Calculated properties

When a Zr₄CoPd(101) slab [P4/mcc] (6.2-Å-thick slab) is calculated with HSE12, the work function φ is 3.52 eV.
We ran DFT (r2SCAN) on the (100) surface of NbW2 [Cmmm] (4.8 Å film) and found that its work function φ is 3.91 eV.
When the (110) surface of LiTaCoAl [F-43m] (8.3 Å film) is calculated with HISS, the work function φ is 3.48 eV.
We ran DFT (PBEsol) on a Ba₄CaAg(110) slab [P4/mmm] (8.7-Å-thick slab) and found that its work function φ is 2.37 eV.
When the (110) surface of TiNb [P4/mmm] (9.7 Å film) is calculated with vdW-DF-cx, the work function φ is 4.75 eV.
When a NiCu₂Al₃(101) slab [P4/mmm] (11.2-Å-thick slab) is calculated with hybrid DFT (HSE06), the work function φ is 4.17 eV.
We ran GAM on a CoPd(112̄0) slab [P6̄m2] (6.6-Å-thick slab) and found that its work function φ is 4.34 eV.
When a WRu₅(101̄0) slab [P6̄2m] (8.2-Å-thick slab) is calculated with DFT (r2SCAN), the work function φ is 4.39 eV.
We ran hybrid DFT (HSE06) on a RhPt₃(100) slab [I4/mmm] (3.9-Å-thick slab) and found that its work function φ is 5.73 eV.
When a CaPtSiGe₂(100) slab [I4mm] (8.7-Å-thick slab) is calculated with DFT (PBEsol), the work function φ is 4.27 eV.
When a Zr₄PtCu(100) slab [I422] (13.3-Å-thick slab) is calculated with DFT (r2SCAN), the work function φ is 3.23 eV.
When the (100) surface of Zr6MoAg [C2/m] (7.0 Å film) is calculated with DFT (r2SCAN), the work function φ is 3.85 eV.
When the (100) surface of KCuFCl2 [I4/mcm] (3.5 Å film) is calculated with DFT-LDA, the work function φ is 6.48 eV.
When a Mn₂IrSi(110) slab [F4̄3m] (4.1-Å-thick slab) is calculated with HISS, the work function φ is 4.05 eV.
We ran hybrid DFT (HSE06) on the (110) surface of MgZrZn2 [Fm-3m] (11.5 Å film) and found that its work function φ is 4.33 eV.
When a USeTe(110) slab [Pnma] (7.3-Å-thick slab) is calculated with DFT (PBEsol), the work function φ is 4.34 eV.
When the (001) surface of MgGa12 [Im-3] (11.6 Å film) is calculated with hybrid DFT (HSE06), the work function φ is 4.19 eV.
When a (010) film of PdNiSn (about 9 Å thick (on the ordered crystal's own axes), with Au for the outermost Pd) is calculated with GAM, the work function φ is 4.37 eV.
When a Ti₄CrGa₃(100) slab [I4/mmm] (8.5-Å-thick slab) is calculated with hybrid DFT (HSE06), the work function φ is 4.63 eV.
When a film, in (110) orientation, of GdCu₂In (thickness ~9 Å, Lu replacing the outermost Gd atoms) is calculated with DFT (PBEsol), the work function φ is 3.82 eV.
When a 2D sheet of RuTlOCl₄ is calculated with DFT (r2SCAN), the work function φ is 6.87 eV.
We ran EV93 on the (11-20) surface of PdSn [P63/mmc] (8.1 Å film) and found that its work function φ is 3.83 eV.
We ran DFT (PBEsol) on a film, in (001) orientation, of Mn₃P (thickness ~9 Å, Cr replacing the outermost Mn atoms) (remark: doubtful) and found that its work function φ is 4.56 eV.
We ran r2SCAN+SOC on a TaCo(110) slab [Cmcm] (12.7-Å-thick slab) and found that its work function φ is 4.16 eV.